DFT results

1. Pr<sub>5</sub>Si<sub>2</sub>O<sub>8</sub>(SeO<sub>3</sub>)<sub>3</sub>F (space group P-1): r2SCAN with HSE06 band edges (remark: only lower bounds) n-type doping limit below the CBM 2.18 eV
2. InGaZnO<sub>4</sub> (space group P2/m), Zn-on-Ga antisite defect complexed with H at an interstitial site (Zn<sub>Ga</sub>–H<sub>i</sub>), alloy in an ordered configuration: r²SCAN binding energy E<sub>b</sub> for Zn<sub>Ga</sub> (q = -1) + H<sub>i</sub> (q = +1) -> (Zn<sub>Ga</sub>-H<sub>i</sub>) (q = 0) (positive = bound) 0.60 eV
3. YPdGe (space group Imm2), neutral missing Pd atom (V<sub>Pd</sub>), Wyckoff 4d, x = 0, y = 0.23, z = 0.72, palladium-rich growth conditions: r²SCAN ΔE<sub>f</sub> 1.97 eV
4. orthorhombic Ca2AuN (space group Cmcm), (010) surface plane, Au-terminated, with Ca beneath: r²SCAN mean in-plane tensile surface stress 0.6 N/m
5. Sr<sub>3</sub>Mn<sub>2</sub>O<sub>8</sub> (space group R-3m), (01-12) facet, top layer O, then Sr, O and Mn: r2SCAN+U displacement of surface oxygen atoms away from the middle of the slab 0.19 Å
6. m-HfO<sub>2</sub>, N atom occupying an O lattice site complexed with a S atom occupying an O lattice site (N<sub>O</sub>–S<sub>O</sub>): HSE (remark: N_O–S_O(+7) has rearranged away from the named sites; N_O–S_O(+7) may not be converged; N_O–S_O(+5) may not be converged; a level of N_O–S_O may be missing) ε(7+/5+) − E<sub>v</sub> 1.02 eV, E<sub>c</sub> − ε(7+/5+) 4.67 eV
7. Sc3Ga5O12 (space group Ia-3d), Sc vacancy: r2SCAN with HSE06 band edges zero-phonon line for electron capture in charge state -2 3.58 eV, relaxation energy for electron capture in charge state -2 1.50 eV, average phonon energy ⟨ħω⟩ for electron trapping at a defect of charge -2 52 meV, Huang–Rhys factor (lower bound) for electron capture in the -2 charge state 28.8, configuration-coordinate crossing-point barrier for electron capture by the -2 charge state 0.73 eV, E<sub>em</sub> (radiative e⁻ capture, initial charge -2) 2.08 eV
8. Ba3BiRuIrO9 (space group Cc), (110) surface, ending in half a plane of Ba2Bi2 over O and 2 O, from the bulk band edges: r²SCAN valence band maximum below the vacuum level 3.06 eV
9. Ba<sub>2</sub>Bi (space group I4/mmm), (101) facet, top layer half a layer of Ba, then Ba and Bi: r2SCAN+rVV10 mean in-plane tensile surface stress 0.6 N/m
10. LiTbSe<sub>2</sub> (space group R-3m), Zr atom occupying a Tb lattice site (Zr<sub>Tb</sub>): r2SCAN with HSE06 band edges (remark: further charges may be stable) 0–0 transition energy for hole capture starting from charge state 0 1.85 eV, lattice reorganization energy λ (h⁺ capture, initial q = 0) 0.36 eV, mean phonon energy E<sub>ph</sub> for capture of a hole by the 0 charge state 23 meV, lower-bound estimate of the Huang–Rhys parameter S for hole trapping in charge state 0 15.5, classical NMP hole-capture barrier (initial charge state 0) 1.55 eV, PL peak position for radiative hole capture by the 0 charge state 1.49 eV
11. Mn<sub>5</sub>Co<sub>6</sub>Ga (space group Cmmm), (001) facet, top layer Mn<sub>2</sub>Ga, then 3 Co: r²SCAN work function Φ 3.91 eV
12. cubic Y<sub>2</sub>O<sub>3</sub>, Ca atom occupying an Y lattice site complexed with a N atom occupying an O lattice site (Ca<sub>Y</sub>–N<sub>O</sub>): HSE binding energy E<sub>b</sub> for Fermi level in the middle of the gap (positive = bound) -0.36 eV, binding energy E<sub>b</sub> for Fermi level at the conduction band minimum (positive = bound) -0.58 eV, binding energy E<sub>b</sub> for neutral defects (positive = bound) 1.33 eV
13. Ba4TiAs4 (space group P-43n), (210) surface, ending in As (out of Ba5As2) over Ba, As, Ba2As (out of Ba5As), Ti, 4 Ba (out of Ba5As) and As and, on the other side, ending in BaAs (out of Ba5As) over 3 Ba (out of Ba5As), BaAs, BaAs5, Ti, Ba5As (out of Ba5As2) and Ba2As5: r2SCAN+rVV10 avg. surface energy γ<sub>s</sub> 0.78 J/m^2, filled surface-state position with respect to the VB maximum 0.47 eV, offset of the empty surface band minimum below the bulk CBM 0.47 eV, mean direction-averaged surface stress (tensile positive) 0.3 N/m
14. C40 TaSi2 (space group P6222), dilute As solute: r²SCAN (remark: it replaces Si; with a chemical potential of -0.22 eV for the replaced atom) heat of solution with respect to the pure elemental solute 0.39 eV
15. NbCoB<sub>2</sub> (space group Pnma), (100) facet, top layer 1.5 Co (out of 2 Co), then Nb and, on the other side, top layer 0.5 Co (out of 2 Co), then Nb, B, B, B, B, Nb, 2 Co and Nb: r²SCAN avg. surface energy γ<sub>s</sub> 3.25 J/m^2, mean direction-averaged surface stress (tensile positive) 2.8 N/m
16. CaH<sub>2</sub>P<sub>2</sub>O<sub>7</sub> (space group C2/c), Mg atom occupying a Ca lattice site (Mg<sub>Ca</sub>): r2SCAN with HSE06 band edges ε(+/0) − E<sub>v</sub> 1.61 eV, E<sub>c</sub> − ε(+/0) 6.08 eV
17. Ba2V3O9 (space group P21), (10-1) surface, ending in O (out of BaO) over Ba (out of BaO) and O, from the bulk band edges: HSE electron affinity 3.00 eV
18. double perovskite La<sub>2</sub>MgGeO<sub>6</sub>, Zr atom occupying a La lattice site (Zr<sub>La</sub>): DD-RSH-CAM ε(+/0) − E<sub>v</sub> 5.69 eV, E<sub>c</sub> − ε(+/0) 1.41 eV, ε(0/-) − E<sub>v</sub> 6.31 eV, E<sub>c</sub> − ε(0/-) 0.79 eV, ε(-/2-) − E<sub>v</sub> 6.34 eV, E<sub>c</sub> − ε(-/2-) 0.76 eV
19. K2Zr(BO3)2 (space group R-3m), Si on B's site: r2SCAN with HSE06 band edges (remark: further charges may be stable) photoluminescence linewidth at 300 K for recombination of a valence-band hole with the defect in charge state -1 0.95 eV
20. Al<sub>0.511</sub>In<sub>0.489</sub>As (space group F-43m), random substitutional alloy: r2SCAN+rVV10 ⟨d<sub>NN</sub>(In–As)⟩ 2.62 Å, ⟨d<sub>NN</sub>(Al–As)⟩ 2.47 Å
21. TlF (space group Pbcm), (201) surface, ending in Tl over F, Tl and F, from the bulk band edges: HSE electron affinity 2.55 eV
22. BiSbTe<sub>3</sub> (space group P2/m), missing Sb atom (V<sub>Sb</sub>): HSE ε(+/3-) − E<sub>v</sub> 0.17 eV, E<sub>c</sub> − ε(+/3-) 0.48 eV
23. AgAl<sub>3</sub>As<sub>2</sub>Se<sub>2</sub> (space group P-4m2), Ag_Al–Al_Ag double antisite, charge: 0: r²SCAN E<sub>f</sub> (close antisite pair) 1.35 eV
24. barium tetragermanate-type BaSi<sub>4</sub>O<sub>9</sub> (space group P321), Cl atom occupying an O lattice site (Cl<sub>O</sub>), 6g site at (0.11, 0.79, 0.33), under growth conditions most favorable to the defect: r2SCAN with HSE06 band edges (remark: further charges may be stable) formation energy with the Fermi level at midgap 2.47 eV